Computed values

InMnNi2 (110) surface [Fm-3m], 8.4 Å slab by RPBE => density of electronic states g(E) within roughly 0.2 eV on either side of the Fermi level 0.661 states/eV per atom, spin polarisation in the vicinity of the Fermi level -19.91 %, maximum atom-resolved spin moment 3.988 Bohr magnetons
C6Si5Sn [P31m], neutral C-on-Si antisite (C_{Si}) (site 2 of 2), 36 atoms per supercell by r²SCAN => mean outward displacement of first-shell atoms from the defect site -0.203 angstrom, displacement d_max of the most displaced host atom 0.210 angstrom
Ga5InN6 [Cm] by PBE+D3 => theoretical maximum bandgap in the neighbourhood of the Fermi energy 1.094 eV, theoretical occupied-unoccupied gap 1.094 eV
tin dioxide, P atom occupying an O lattice site (P_{O}) in a sheet, 7.14% P doping by HSE06@PBE (remark: doubtful) => electron affinity χ 6.41 eV
Nb2SeS3Br4 [Cm], sheet, 2 layers by r²SCAN+D3(BJ) => energy of cleavage 0.27 J/m²
B1 zinc oxide (001) surface, 8.5 Å slab by GGA-PBEsol => electron affinity χ 4.44 eV [experiment: ZnO (P63mc): electron affinity = 4.35 eV (approximate)]
CGe3 [P3m1], neutral Ge-site vacancy (V_{Ge}) (site 2 of 6), 32 atoms per supercell by GGA-PBEsol => density of electronic states g(E) within roughly 0.4 eV on either side of the Fermi level 0.192 states/eV per atom
ScTh3 [Pm-3m] by PET-MAD-S 1.6 (machine-learned potential) => VRH shear modulus G 21.33 GPa, E_Hill 57.32 GPa, ω_max(Γ) of the simulation cell 175.5 1/cm, mixing enthalpy (reference states: Th and Sc, both in space group Fm-3m) -43.99 meV/atom, VRH Poisson's ratio 0.343, v_L (polycrystal) 2.885 km/s
Cs2InBiBr6 [Fm-3m] by HSE => theoretical energy band gap 1.30 eV
CGeSiSn [P3m1], neutral Ge-on-Si antisite (Ge_{Si}), 36 atoms per supercell by PBE+D3(BJ) => density of electronic states g(E) within roughly 0.4 eV on either side of the Fermi level 0.070 states/eV per atom
SSb4Te5 [P1], Cl atom occupying a Te lattice site (Cl_{Te}) (site 3 of 5), substitution level 1/15 by r²SCAN+D4 (remark: doubtful: it includes the strain energy of another functional's geometry) => ΔE_sub -0.30 eV
Cd2Hg3MgTe6 [P3m1] by GGA-PBEsol => theoretical occupied-unoccupied gap 0.000 eV